Computed values

We ran DFT-r2SCAN on Ba2SbO4 in I4/mmm and found that its λ at the reflectance dip is 610 nm and its dip reflectance is 5 %.
When RuIrZnGe in No. 216 is calculated with DFT-r2SCAN, the λ at the reflectance dip is 740 nm and the dip reflectance is 33 %.
We ran DFT-r2SCAN on La3Ga4Si6 in No. 164 and found that its λ at the reflectance dip is 530 nm and its dip reflectance is 47 %.
We ran DFT-r2SCAN on Sr2AgAl4Si3 in P-4m2 and found that its λ at the reflectance dip is 600 nm and its dip reflectance is 53 %.
We ran DFT-r2SCAN on Y4PtSe3 in No. 65 and found that its λ at the reflectance dip is 410 nm and its dip reflectance is 21 %.
When SrZnSn2 in No. 11 is calculated with DFT-r2SCAN, the λ at the reflectance dip is 580 nm and the dip reflectance is 47 %.
When Zr3NiRhIrAl3 in P-6 is calculated with DFT-r2SCAN, the λ at the reflectance dip is 620 nm and the dip reflectance is 54 %.
We ran DFT-r2SCAN on Y2ScRhPd2Sn3 in No. 38 and found that its λ at the reflectance dip is 440 nm and its dip reflectance is 46 %.